Computed values

Compound, Space group, Case, Functional, Remark, Result
tetragonal Ti4MoC4(100), No. 87, 10.1 Å film, GGA-PBEsol, -, work function 3.9 eV
ordered W0.8Mo0.2S1.2Te0.8, -, two-dimensional (2D) nanosheet, r2SCAN meta-GGA, doubtful, E_vac − E_VBM 5.0 eV
orthorhombic ordered Cd0.75Zn0.25O, No. 31, "mercury substitutional on zinc, 1 in 4", GGA-PBEsol, -, calculated HOMO-LUMO energy gap ΔEHL 0.000 eV
rhombohedral Y2SbTe, No. 166, -, r2SCAN meta-GGA, -, DOS near EF (about ±0.2 eV) 0.400 states/eV per atom; avg. Fermi velocity vF 6.637 10⁵ m/s
Sn3GeSi2N8, R3m, "neutral Si-on-N antisite (next to 1 Ge), 28-atom cell, from the pure elements", r2SCAN+rVV10, -, formation energy E_f 7.6 eV
monoclinic ordered In0.5Ga0.5S0.5Se0.5, No. 8, "two-dimensional (2D) nanosheet, 2 layers", r2SCAN+D4, -, calculated minimum direct band gap 2.377 eV
thortveitite (scandium pyrosilicate), No. 12, "tellurium substitutional on scandium, 1 in 8", HSE06 hybrid DFT, -, a 6.614 angstrom; b lattice parameter 8.560 angstrom; cell parameter along the c axis 4.658 angstrom; mean dopant-site bond length (CN = 6) 2.374 angstrom; change in average atomic volume 1.648 %
tetragonal Cu2ZnBr4, No. 111, -, BLYP, -, directional harmonic mean hole mass ⟨1/mh*⟩⁻¹ 1.331 m_0; Voigt–Reuss–Hill shear modulus 9.42 GPa; Hill Young's modulus EH 25.08 GPa; elastic stiffness coefficient c11 31.87 GPa; elastic stiffness coefficient c12 19.05 GPa; elastic stiffness coefficient c13 22.45 GPa